Computed values

crystal & space group & case & theory & remark & result \\
\hline
BiSbSeTe$_2$ & R3m, no. 160 & uniaxially strained by +1.2% along [0001] & PET-MAD-S 1.6+D3(BJ) (machine-learned potential) & - & strain-induced change in total energy 0.297 meV/atom; uniaxial tensile stress (negative in compression) 0.213 GPa \\
WS2 & P63/mmc & +3% uniaxial strain along [11-20], other dimensions held & PBE0 & doubtful: it includes the strain energy of another functional's geometry & strain-induced change in total energy 12.22 meV/atom \\
MnFe$_7$B$_4$ & Cmm2, no. 35 & (001) plane strained biaxially by -1.2% & MACE-MPA-0 (machine-learned potential) & - & strain-induced change in total energy 3.936 meV/atom; direction-averaged in-plane stress σ$_{ip}$ (positive for tension) -5.984 GPa \\
HgCdSeTe & Pmm2, no. 25 & (010) plane strained biaxially by -1.5% & DFT-LDA & - & strain-induced change in total energy 3.055 meV/atom; direction-averaged in-plane stress σ$_{ip}$ (positive for tension) -1.084 GPa \\